diamond cubic Si (Fd-3m, No. 227), Al-vacancy complex, net magnetization 0 μB (q = +1), 1 μB (q = 0); DD-r²SCAN (remark: such values missed their lab check); FWHM at 0 K of the luminescence from electron capture by a centre of charge +1: 0.08 eV; free-to-bound emission linewidth at 0 K (hole capture in charge state 0): 0.04 eV
gas-phase reaction Al(N(CH3)2)2(Me-amd) → AlH(N(CH3)2)(Me-amd) + CH3NCH2, Me-amd: N,N'-dimethylacetamidinate; transition-state theory on ωB97M(2)//PBE0-D3(BJ) with Lindemann falloff (remark: the same calculation in ωB97M-V missed its lab check on main-group rates); log10(k/s⁻¹) at 300 °C and 100 Pa N2: -7.0
the reaction HN(CH3)2* → N(CH3)2* + H* on Al/Ni-terminated NiAl(110); harmonic transition-state theory on optB88-vdW//rev-vdW-DF2 (remark: the same calculation in rev-vdW-DF2 missed its lab check on barriers); 200 °C forward rate constant, log10(k/s⁻¹): 4.1; 300 °C forward rate constant, log10(k/s⁻¹): 5.7; 400 °C forward rate constant, log10(k/s⁻¹): 6.8; log10 of the reverse rate constant in s⁻¹ at 300 °C, per site at unit coverages: 7.7; log10 of the reaction probability per gas-surface collision at 300 °C: -1.8
amorphous phase of In-Ga-Zn-O with 2:2:1 cation stoichiometry, In atom (with a share of the trapped electrons; neighbours O at 2.15, 2.21, 2.23, 2.24 and 2.30 Å; nearest metal In at 2.90 Å; 4.12 Å from the defect) at interstitial H (charge -1; as a hydroxyl; nearest metals In at 2.6 Å, In at 2.6 Å, In at 2.7 Å, Ga at 2.8 Å and In at 2.8 Å); LAK on r²SCAN geometries (remark: such values missed their lab check, which had only other elements; a learned potential made the glass; it may ionize in a larger cell; metals trap two of the electrons, and in HSE06 such forms are almost never as stable as charge +1); ¹¹⁵In NMR quadrupolar coupling parameter C_Q: 106 MHz; EFG asymmetry parameter η: 0.66
gaseous Ir(OAc), name: (acetato)iridium; ωB97M-V//ωB97X-D3(BJ) (remark: not checked against measurements; a ground state's spin is unsure; not a one-electron transition, so may not be a spectrum's first strong band); vertical ionization potential: 8.07 eV
the reaction AlCl2F* → AlClF* + Cl* on Al-terminated Al3Ti(110); r²SCAN+rVV10//rev-vdW-DF2 (remark: the same calculation in rev-vdW-DF2 missed its lab check); transition-state energy relative to the adsorbed reactant: 0.35 eV; transition-state level on the energy profile, with the gas-phase reactant as zero: -1.94 eV
wurtzite-type AlN with scandium substituted on 27.1% of the cation sites, (0001)-oriented film at 0% biaxial strain, single Al35Sc13N48 special quasirandom structure; DFT-PBEsol (remark: not checked against measurements); stiffened longitudinal acoustic velocity along c: 8.90 km s⁻¹
gas-phase reaction AlH2(iPr-amd) → AlH(CH3CH(CH3)NC(CH2)NCH(CH3)CH3) + H2, iPr-amd: N,N'-diisopropylacetamidinate; ωB97M-V//PBE0-D3(BJ) (remark: this method missed its lab check on main-group barriers); single-step activation enthalpy at 298 K: 214.2 kJ/mol
Mo5Si3 (I4/mcm), randomly placed Mo atoms on Si sites, 6.2 per 100 lattice sites, or 17% of the Si sites; r²SCAN on PBEsol geometries; DOS at EF: 0.61 states/(eV atom)
isolated C⁰–Se⁰ atom pair, state: lowest found, energy reference: free atoms; scalar-relativistic ωB97M-V (remark: not checked against measurements); interaction energy ΔE_int at 0.4 Å: 844.2 eV; interaction energy ΔE_int at 0.45 Å: 603.4 eV; interaction energy ΔE_int at 0.5 Å: 441.1 eV; interaction energy ΔE_int at 0.6 Å: 251.1 eV; interaction energy ΔE_int at 0.7 Å: 152.6 eV; interaction energy ΔE_int at 0.8 Å: 94.40 eV
w-AlN, antisite N on the Al sublattice, net magnetization 0 μB (q = +2), 1 μB (q = +1); r²SCAN + one-dimensional multiphonon theory with HSE06 coupling (remark: the carrier changes its orbital on the way; such values missed their lab check badly, and real capture can be far faster); direct non-radiative multiphonon capture cross-section for holes at 300 K, defect initially in charge state +1: 5.7e-18 cm²
isolated Rb⁰–Pt⁰ atom pair, state: lowest found, energy reference: free atoms; scalar-relativistic r²SCAN (remark: not checked against measurements); interaction energy ΔE_int at 0.8 Å: 625.3 eV; interaction energy ΔE_int at 0.9 Å: 381.7 eV; interaction energy ΔE_int at 1 Å: 234.9 eV
polar orthorhombic (Pca21) ZrO2 with Ta on 12.5% of the cation sites and compensating vacancies on 3.12% of the cation sites, stress-free, one quasi-random Zr27Ta4O64 cell; DFT (r2SCAN) (remark: not checked against measurements); calculated band gap (counting any defect levels): 3.89 eV
amorphous In2O3, O atom (bonded to 4 In; 3.43 Å from the defect) at an O vacancy (charge 0; the missing O was bonded to 3 In; nearest metals In at 1.8 Å, In at 1.8 Å, In at 2.5 Å, In at 3.4 Å and In at 3.7 Å); LAK on r²SCAN geometries (remark: such values missed their lab check; a learned potential made the glass); oxygen-17 quadrupolar coupling C_Q: -2.71 MHz
amorphous In-Ga-Zn oxide (In:Ga:Zn = 1:2:1), O atom (of a hydroxyl; neighbours Ga at 2.15 Å (which has 5 O), In at 2.19 Å (6 O), In at 2.27 Å (3 O); H at 0.969 Å; 0.97 Å from the defect) at interstitial H (charge -1; as a hydroxyl; nearest metals In at 2.6 Å, Ga at 2.6 Å, In at 2.6 Å, Ga at 2.9 Å and Ga at 3.3 Å); DFT (r2SCAN) (remark: not checked against measurements; a learned potential made the glass; metals trap two of the electrons, and in HSE06 such forms are almost never as stable as charge +1; includes a lasting rearrangement of the glass; without the cell's charged background, about 0.2 eV higher per unit of positive charge; with the core hole its sign may differ); initial-state O 1s core-level shift (CLS) from the mean O binding energy in the defect-free film: 0.87 eV; initial-state O 1s core-level shift (CLS) from the same atom's binding energy in the pristine structure: 1.24 eV
fragmentation of an isolated Si(CF3)F molecule into SiF⁻ and CF3 upon electron attachment; PBE0-D3(BJ)//ωB97X-D3(BJ) (remark: not checked against measurements); thermochemical threshold at 0 K: 1.87 eV
ordinary-density a-SiO2 constructed with a bond-switching algorithm, reaction Si-O + H2O → Si-OH + H-O of one molecule with one Si-O bond, product of attack on a representative 1.6 Å Si–O bond, attacked Si initially coordinated by 4 O, leaving O by 2 Si at 156° to that bond; r²SCAN+rVV10 (remark: the glass is a bond-switching model); Bader charge on Si at the site of attack: 3.26 e; Bader charge on the leaving O atom: -1.44 e; QTAIM charge of the molecule's O atom: -1.45 e; Bader effective charge of the H atom that undergoes transfer: 0.65 e
CH2C(NH)NH2 on Ni/Si-terminated NiSi(111); r²SCAN+rVV10//rev-vdW-DF2 (remark: the same calculation in rev-vdW-DF2 missed its lab check); formation energy w.r.t. CH4(g) + NH3(g) + H2(g): 1.20 eV
MoF6 adsorbate on non-crystalline HfO2 with an areal density of 6.7 OH groups per nm², molecular adsorbate, areal density 0.84 nm⁻²; rev-vdW-DF2//r²SCAN+rVV10 (remark: not checked against measurements; partly dissociated, with a bond stretched by over 18%; one small patch, and a learned potential made the glass; a bond of the surface opens); adsorption energy E_ads (negative = exothermic): -1.69 eV
Au2Sr (Imma, No. 74), r2SCAN-relaxed structure, a < b < c; hybrid DFT (HSE06); resistivity–mean free path product for transport along a, constant-λ approximation: 15.7 ×10⁻¹⁶ Ω m²; b-axis ρ₀λ figure of merit in the constant-mean-free-path approximation: 26.4 ×10⁻¹⁶ Ω m²; (ρ₀λ)_c, constant mean free path: 17.6 ×10⁻¹⁶ Ω m²; ρλ (constant λ, from direction-averaged σ): 18.9 ×10⁻¹⁶ Ω m²
interstitial C at the interfaces of SiO2 with both polar surfaces of 4H-SiC, 2.1 Å into the amorphous SiO2 from interface 1, the Si face, (0001), of 4H-SiC against SiO2, bonded to 1 O at charge +2, bonded to 1 H + 1 O + 1 Si at charge -1; hybrid DFT (HSE06) (remark: one site in one model; the defect moves or rebonds away from this site; this method missed its lab check); isotropic C-13 hyperfine coupling of the atom with the most spin at charge state -1: 44.7 MHz
β-Si3N4 (P6_3/m, No. 176), C at the Si position, charge 0, Cs symmetry, local vibrational mode: the 2nd highest of 3, in a phonon gap; DFT (r2SCAN) (remark: may lie within the host's longitudinal optical band); modal KE fraction (N neighbour, 1.53 Å from defect C): 0.25; KE(N)/KE(mode) for N at 1.54 Å from defect C (maximum over 3 such atoms): 0.14; kinetic energy distribution (KED) fraction for the C atom in the defect: 0.11; kinetic energy distribution (KED) fraction for one silicon atom in the vicinity of the defect: 0.11; fraction of the mode's kinetic energy on an N atom 1.54 Å from the defect's C (2nd largest fraction among 3 such atoms): 0.05; proportion of the vibrational mode's kinetic energy carried by an N neighbour 1.54 Å away from the C of the defect (3rd greatest share of 3 such neighbours): 0.04
clean Ge(001)-(2×1), reaction Si2H6(g) → SiH3* + SiH3* (dissociative adsorption; the two halves go to the two atoms of one dimer) at whichever two nearby dimer atoms give the lowest path (bare Ge and bare Ge), 2.56 nm² simulation cell; HSE06-D3(BJ)//r²SCAN+rVV10 (remark: not checked against measurements); E_ads before reaction (negative = bound): -0.75 eV; reaction energy from separated reactants to product: -2.12 eV
V_OH defect (one H inside an O vacancy) in a-In-Ga-Zn-O with In:Ga:Zn = 10:1:1, 18 sampled electron trap sites, EF at the CBM; HISS (remark: a learned potential made the glass; not checked against measurements); fraction of sites with stable charge state +1: 100 %
amorphous Ta2O5 with 4.7 OH per nm², reaction O-H* + Ru(tmm)(CO)3 → O-Ru(CO)3(tmm·H)* (Ru(tmm)(CO)3 = tricarbonyl(trimethylenemethane)ruthenium) at a full inhibitor layer of ethanol (bound by EtOH + OH* → C2H5O* + H2O; 4.7 per nm²), less one molecule per cell,, 1.27 nm² cell, gas at 10 Pa; transition-state theory on ωB97M-V//r²SCAN+rVV10 (remark: not checked against measurements; one patch of a glass that a learned potential made; the product can fall back, so it assumes a further step that takes 1 s; the slab has a lower form; with estimated vibrations); common logarithm of the net per-site reaction rate in s⁻¹ at 150 °C, competition from other reactions ignored: -7.6; common logarithm of the net per-site reaction rate in s⁻¹ at 250 °C, competition from other reactions ignored: -6.8; common logarithm of the net per-site reaction rate in s⁻¹ at 350 °C, competition from other reactions ignored: -7.8
ordered Hf0.5Zr0.5O2 (Pc, No. 7), Cu at the Hf position, polar orthorhombic phase, Hf and Zr in alternate (001) planes, charge -2, spin 1/2, about C1 symmetry, nucleus: Zr with 7 O at 2.02 to 2.37 Å, 3.62 Å from the atom with the most spin; PBEsol on HSE06 geometries (remark: not checked against measurements); CQ(⁹¹Zr): 26.2 MHz
Ir(111) with 3.9 F per nm² on its terrace, etch step *IrF + *F → IrF2(g) (the Ir is an adatom, and takes F from the terrace), 1.02 nm² cell; rev-vdW-DF2//r²SCAN+rVV10 (remark: not checked against measurements; a higher saddle may lie on the way; its electronic state is in doubt; the open-shell product is less sure); max_(i<j) (Ej − Ei) along the reaction path, including desorption: 4.39 eV
bare (100) face of TiN, bis(ethylcyclopentadienyl)ruthenium adsorbed on a full inhibitor layer of benzotriazole (bound by benzotriazole → C6H4N3* + ½ H2; 5.0 per nm²), 1.78 nm² periodic slab model; transition-state theory on rev-vdW-DF2//r²SCAN+rVV10 (remark: not checked against measurements; with estimated vibrations); log10 of the rate coefficient for molecular desorption in s⁻¹ at 150 °C: 12.1
bare CoSi2(111), ending in a Si-Co-Si trilayer, C atom (bonded to 3 F and C; 2.9 Å above the adsorbate-free surface's top heavy atom) of intact adsorbed hexafluoroacetylacetone (enol), coverage 0.91 per nm²; PBEsol ΔSCF on r²SCAN+rVV10 geometries (remark: its lab check passed, but had no case like this); Fermi-referenced C 1s XPS binding energy calibrated to a single measured peak: 291.08 eV
dissociation of gas-phase Hf(SiH3)Cl3⁺ into Hf(SiH3)Cl2⁺ and Cl; ωB97M-V//ωB97X-D3(BJ) (remark: not checked against measurements); dissociation energy (T = 0 K): 3.70 eV
Ta2N (P-31m), Cl trapped at a vacancy of Ta, Cl next to 5 Ta and 4 N, including the vacancy's formation, Cl taken from HCl with release of H2, removed Ta referred to the pure element; DFT (r2SCAN) (remark: not checked against measurements); E_sol (no ZPE): 3.98 eV; heat of solution with zero-point correction: 3.98 eV
amorphous phase of In-Ga-Zn-O with 3:1:1 cation stoichiometry, O atom (neighbours Zn at 1.98 Å (which has 5 O), Zn at 2.12 Å (4 O), In at 2.14 Å (6 O), In at 2.23 Å (5 O); 3.48 Å from the defect) at an O vacancy holding one H (charge +1; as H on metal; the missing O was bonded to 2 In and 1 Zn; nearest metals In at 1.8 Å, Zn at 1.9 Å, In at 2.1 Å, In at 3.3 Å and Zn at 3.4 Å); LAK on r²SCAN geometries (remark: such values missed their lab check; a learned potential made the glass; includes a lasting rearrangement of the glass); oxygen-17 quadrupolar coupling C_Q: 2.30 MHz; EFG asymmetry parameter η: 0.75